Simulation summary

Task: estimate the transition-state theory on rev-vdW-DF2//r²SCAN+rVV10 result for the reaction [CHO2]* + Mo(CO)6 → [CHO2]Mo(CO)5* + CO at a full inhibitor layer of HCOOH (bound by HCOOH → CHO2* + ½ H2; 7.2 per nm²), less one molecule per cell, on clean (110) surface of molybdenum (in-plane cell area 1.54 nm², pressure of the gas 10 Pa) (remark: not checked against measurements; with estimated vibrations).
Answer: log10(r$_{net}$ / s⁻¹) per site at 150 °C, competing reactions neglected -14.8, log10(r$_{net}$ / s⁻¹) per site at 250 °C, competing reactions neglected -12.7 and log10(r$_{net}$ / s⁻¹) per site at 350 °C, competing reactions neglected -11.2